DFT results

AuCuSb (P4/nmm) was studied in r2SCAN meta-GGA, where its 400–700 nm absorption cross section per volume of a sphere in water in the small-particle limit equals 13 μm²/μm³ and its 700–1350 nm absorption cross section per volume of a sphere in water in the small-particle limit equals 4.3 μm²/μm³.